Simulation summary

- aqueous cleavage of the Si-O bond of Si(OH)2-O in the ring Si(OH)2O(SiH2O) (a cluster model of strained SiO2) by F⁻ with NH4⁺, 3 further explicit waters, etchant at 1 mol/L, its parts already together, associative path: LC-ωPBE-D3(BJ)/SMD//B3LYP-D4 (remark: this method missed its lab check) Gibbs free energy of the reactant complex relative to the separated reactants at 25 °C 10.1 kJ mol⁻¹, ΔG_TS1 relative to the sum of the isolated reactants (Si–F bond making, T = 25 °C) 24.9 kJ mol⁻¹, ΔG(separated reactants → intermediate adduct) at 25 °C -28.6 kJ mol⁻¹, Gibbs energy at 25 °C of the second transition state, where the silicon–oxygen bond breaks, referenced to infinitely separated reactants -22.6 kJ mol⁻¹, relative Gibbs energy of the post-reaction complex (25 °C, separated reactants as zero) -74.6 kJ mol⁻¹